DFT results

At the r2SCAN meta-GGA level, Sr₂Pd₃O₅ (Cmmm, No. 65) (remark: without LO-TO splitting) shows a highest-frequency Γ mode without LO–TO splitting of 643 cm-1.